DFT results

1. CdHgZn2Se4 (Pm, #6), V_Se^{×} (next to 2 Cd, 1 Hg and 1 Zn), 32-atom simulation cell, with respect to the elemental phases: SevenNet-0+D3(BJ) (machine-learned potential) E_f 1.45 eV
2. Ti2CrCo (P4/mmm, #123), V_Co^{×}, 32-atom simulation cell, with respect to the elemental phases: r²SCAN E_f -0.25 eV
3. GdAu2Si2 (P4/nmm, #129), Si_Au^{×} (4-fold site), 30-atom simulation cell, with respect to the elemental phases: PET-OMat-S (machine-learned potential) E_f 1.17 eV
4. Sr2TiPbO6 (P21/c), neutral Pb vacancy, 40-atom cell, from the pure elements: r²SCAN E_f 7.68 eV
5. Sc2MnPt9 (P4/mmm, #123), O_i^{×}, 24-atom simulation cell, with respect to the elemental phases: GGA-PBEsol E_f 0.92 eV
6. Ag2PbSnCl6 (R3, #146), Ag_Cl^{×} (site 2 of 2), 30-atom simulation cell, with respect to the elemental phases: GGA-PBEsol E_f 2.86 eV
7. Zr2Pt3Se10 (P-3m1, #164), Se_Pt^{×} (site 2 of 2), 45-atom simulation cell, with respect to the elemental phases: r2SCAN+D3(BJ) E_f 2.03 eV
8. CsScHgF6 (P312, #149), F_i^{×}, 27-atom simulation cell, with respect to the elemental phases: SevenNet-0 (machine-learned potential) E_f -0.89 eV
9. Ca2Ir3ZnGa4 (P-4m2, #115), Ir_Ca^{×}, 30-atom simulation cell, with respect to the elemental phases: LDA (remark: doubtful: it includes the strain energy of another functional's geometry) E_f 4.05 eV
10. Rb3PtH5 (P4/mbm, #127), V_H^{×} (6-fold site), 36-atom simulation cell, with respect to the elemental phases: GGA-PBEsol E_f 0.94 eV
11. Zr2PdSb3 (P-4m2, #115), Zr_Sb^{×} (5-fold site), 24-atom simulation cell, with respect to the elemental phases: GGA-PBEsol E_f 2.21 eV
12. Sr2Ti2O5 (P4/mmm, #123), V_Sr^{×} (8-fold site), 36-atom simulation cell, with respect to the elemental phases: r2SCAN+SOC (remark: doubtful: it includes the strain energy of another functional's geometry) E_f 3.55 eV